First-principles data

Within PBEsol ΔSCF on r2SCAN+rVV10 geometries, a surface O atom (bonded to 3 Zn, and to Sn of the adsorbate; 0.2 Å above the adsorbate-free surface's top heavy atom) beside the adsorbed product of the step Sn(NMe2)4 → Sn(NMe2)3* + NMe2* on clean wurtzite ZnO(101̄0) (coverage 0.75 × 10¹⁴ cm⁻²) (remark: its lab check passed, but had no case like this; the product may have lower forms) is found to have an O 1s core ionization energy (relative to the vacuum level of the surface with no adsorbate, calibrated using one experimental peak) of 535.75 eV and an oxygen 1s core-electron binding energy shift (ΔCEBE) from the same level in the substrate of 0.14 eV.

A surface O atom (bonded to H and Hf, and to Al of the adsorbate; 0.2 Å below the adsorbate-free surface's top heavy atom) beside the adsorbed product of the step O-H* + AlMe2(OiPr) → O-AlMe(OiPr)* + CH4 on hydroxylated m-HfO₂(1̄11) with 2.3 terminal OH, 2.3 bridging OH and 2.3 H₂O per nm² (coverage 0.76 × 10¹⁴ cm⁻²) was studied in r2SCAN ΔSCF on r2SCAN+rVV10 geometries (remark: its lab check passed, but had no case like this; the product may have lower forms), where its O 1s core ionization energy (relative to the vacuum level of the surface with no adsorbate, calibrated using one experimental peak) equals 537.33 eV, its oxygen 1s core-electron binding energy shift (ΔCEBE) from the same level in the substrate equals 2.59 eV, its O 1s BE shift from the substrate line (initial-state part only) equals 1.26 eV and its final-state component of the O 1s CLS (referenced to the substrate line) equals 1.33 eV.

Within HSE06 ΔSCF on r2SCAN+rVV10 geometries, a surface O atom (bonded to 2 Sn, and to Ga of the adsorbate; 0.7 Å below the adsorbate-free surface's top heavy atom) beside the adsorbed product of the step O-GaEt2* + H2O → O-GaEt(OH)* + C2H6 (earlier: GaEt3 binds at O-H and loses Et as C2H6) on rutile SnO₂(110) hydroxylated to 4.7 terminal OH and 4.7 bridging OH per nm² (coverage 0.78 × 10¹⁴ cm⁻²) (remark: its lab check passed, but had no case like this; the product may have lower forms) is found to have an O 1s core ionization energy (relative to the vacuum level of the surface with no adsorbate, calibrated using one experimental peak) of 536.14 eV and an oxygen 1s core-electron binding energy shift (ΔCEBE) from the same level in the substrate of 0.11 eV.

A surface O atom (bonded to Si, and to Al of the adsorbate; accepting an H bond from O; 0.3 Å below the adsorbate-free surface's top heavy atom) beside the adsorbed product of the step O-H* + AlMe3 → O-AlMe2* + CH4 on α-quartz SiO2(10-10) with 7.6 vicinal silanols per nm² (coverage 0.76 per nm²) was studied in HSE06 ΔSCF on r2SCAN+rVV10 geometries (remark: its lab check passed, but had no case like this; the product may have lower forms), where its O 1s core ionization energy (relative to the vacuum level of the surface with no adsorbate, calibrated using one experimental peak) equals 536.95 eV and its oxygen 1s core-electron binding energy shift (ΔCEBE) from the same level in the substrate equals -1.14 eV.

Within HSE06 ΔSCF on r2SCAN+rVV10 geometries, a surface O atom (bonded to H and Zr, and to Hf of the adsorbate; 0.4 Å above the adsorbate-free surface's top heavy atom) beside intact adsorbed HfCp(NMe2)3 on hydroxylated (1̄11) surface of monoclinic ZrO₂ with 4.5 bridging OH groups per nm² (coverage 0.75 × 10¹⁴ cm⁻²) (remark: its lab check passed, but had no case like this; partly dissociated, with a bond stretched by over 18%; at best metastable, as a reacted form is lower; a bond of the surface opens) is found to have an O 1s core ionization energy (relative to the vacuum level of the surface with no adsorbate, calibrated using one experimental peak) of 535.98 eV and an oxygen 1s core-electron binding energy shift (ΔCEBE) from the same level in the substrate of 1.35 eV.

A surface O atom (bonded to Al, and to Al of the adsorbate; 0.1 Å below the adsorbate-free surface's top heavy atom) beside intact adsorbed AlCl3 on AlN(101̄0) surface with every topmost Al capped by one OH and every topmost N by one H (coverage 1.08 × 10¹⁴ cm⁻²) was studied in PBEsol ΔSCF on r2SCAN+rVV10 geometries (remark: its lab check passed, but had no case like this; the surface is metastable, as it has a lower form; a bond of the surface opens), where its O 1s core ionization energy (relative to the vacuum level of the surface with no adsorbate, calibrated using one experimental peak) equals 534.73 eV.

An O atom (in C3CoO3; bonded to C) of reacted Co(CO)3(NO) (split into C3CoO3 (on Si and Ti), N (on Si and Ti) and O (on Si and Ti)) on bare C54-phase TiSi₂(001) (coverage 0.64 × 10¹⁴ cm⁻²) was studied in RPBE ΔSCF on r2SCAN+rVV10 geometries (remark: its lab check passed, but had no case like this; the thin slab distorts; the surface is metastable, as it has a lower form; other products may be lower), where its BE(O 1s) relative to the Fermi edge with single-line experimental calibration equals 532.53 eV.

An O atom (in CHO2; bonded to C, and to 2 Y of the surface) of reacted HCOOH (split into CHO2 (on Y) and H (on O)) on fluorinated bixbyite Y₂O₃(111) surface (3.1 bridging F/nm²) (coverage 0.52 × 10¹⁴ cm⁻²) was studied in HSE06 ΔSCF on r2SCAN+rVV10 geometries (remark: its lab check passed, but had no case like this; other products may be lower), where its O 1s core ionization energy (relative to the vacuum level of the surface with no adsorbate, calibrated using one experimental peak) equals 536.87 eV and its oxygen 1s core-electron binding energy shift (ΔCEBE) from the same level in the substrate equals 2.95 eV.

A surface O atom (bonded to 3 Al, and to N of the adsorbate; 0.2 Å below the adsorbate-free surface's top heavy atom) beside intact adsorbed NH on clean (0001)-oriented α-Al₂O₃ surface (coverage 0.73 × 10¹⁴ cm⁻²) was studied in PBEsol ΔSCF on r2SCAN+rVV10 geometries, where its O 1s core ionization energy (relative to the vacuum level of the surface with no adsorbate, calibrated using one experimental peak) equals 537.41 eV and its oxygen 1s core-electron binding energy shift (ΔCEBE) from the same level in the substrate equals 1.95 eV.

Within HSE06 ΔSCF on r2SCAN+rVV10 geometries, a surface O atom (bonded to 2 H and Ga; donating 2 H bonds to O; 0.1 Å below the adsorbate-free surface's top heavy atom) beside reacted MoF6 (split into F5MoO (with O from the slab, on Ga) and F (on Ga)) on hydroxyl-covered β-Ga₂O₃(010) slab with 5.8 terminal and 5.8 bridging OH per nm² of surface (coverage 0.73 × 10¹⁴ cm⁻²) (remark: its lab check passed, but had no case like this; other products may be lower) is found to have an O 1s core ionization energy (relative to the vacuum level of the surface with no adsorbate, calibrated using one experimental peak) of 538.05 eV and an oxygen 1s core-electron binding energy shift (ΔCEBE) from the same level in the substrate of 2.30 eV.

An O atom (in OH; bonded to H, and to Ga of the surface) of reacted H2O (split into OH (on Ga) and H (on N)) on clean (101̄0) surface of GaN (coverage 1.01 × 10¹⁴ cm⁻²) was studied in PBEsol ΔSCF on r2SCAN+rVV10 geometries (remark: its lab check passed, but had no case like this; other products may be lower), where its O 1s core ionization energy (relative to the vacuum level of the surface with no adsorbate, calibrated using one experimental peak) equals 535.61 eV.

An O atom (in CH3O; bonded to C, and to Si of the surface) of reacted MeOH (split into CH3O (on Si) and H (on C)) on non-passivated (112̄0) surface of 4H-SiC (coverage 0.93 × 10¹⁴ cm⁻²) was studied in r2SCAN ΔSCF on r2SCAN+rVV10 geometries (remark: other products may be lower), where its O 1s core ionization energy (relative to the vacuum level of the surface with no adsorbate, calibrated using one experimental peak) equals 536.65 eV.